HSE06-D3(BJ)//r²SCAN+rVV10 gives the reaction [C5H7O2]* + Hf(MeCp)2Me2 → Me* + [C5H7O2]Hf(MeCp)2Me* (Hf(MeCp)2Me2 = dimethylbis(methylcyclopentadienyl)hafnium) at a full inhibitor layer of acetylacetone (enol) (bound by Hacac + OH* → C5H7O2* + H2O; 3.3 per nm²) on amorphous HfO2 with 6.7 OH per nm² (1.19 nm² cell) (remark: not checked against measurements; from a constrained structure, not a true saddle; one patch of a glass that a learned potential made) a ΔETS (vs. separated reactants) of 2.25 eV and an ETS − EIS, with the adsorbed state as initial state (IS) of 3.03 eV.